Computed values

Calculations on In3Al2N2As3 [R3m] with SevenNet-l3i5 (machine-learned potential) yield a volume of 20.9 Å³ per atom.